Calculated properties

crystal; case; method; rise of the Ti (at 9.78 fs) [Å]; rise of the Ti (at 21.21 fs) [Å]; rise of the Ti (at 34.05 fs) [Å]; rise of the Ti (at 45.49 fs) [Å]; rise of the Ti (at 60.27 fs) [Å]; rise of the Ti (at 73.88 fs) [Å]
bare TiN(111), ending in Ti; recoil ejection of Ti from the surface, kick along the outward normal to the Ti atom, which has 3 Ti-N bonds to the surface and is outermost, 0.93 nm² cell at 0 K, one trajectory after a recoil of 7.34 eV; r2SCAN molecular dynamics; 0.52; 1.05; 1.59; 2.03; 2.57; 3.01